{"compound": "a-InGaZnO₄ (cooling rate 3 K/ps)", "system": "Ga atom (with a share of the trapped electrons; neighbours O at 1.93, 2.03, 2.03 and 2.07 Å; nearest metal Ga at 2.60 Å; 1.21 Å from the defect) at an O vacancy holding one H (charge -1; as H on metal; the missing O was bonded to 1 In, 1 Ga and 2 Zn; nearest metals Ga at 1.2 Å, Ga at 1.7 Å, Ga at 2.8 Å, Zn at 3.0 Å and In at 3.3 Å)", "method": "LAK on r2SCAN geometries", "remark": "such values missed their lab check; a learned potential made the glass; it may ionize in a larger cell; metals trap two of the electrons, and in HSE06 such forms are almost never as stable as charge +1; the sign means little, as η is near 1", "⁷¹Ga NMR quadrupolar coupling parameter C_Q [MHz]": -13.8, "quadrupolar asymmetry": 0.82}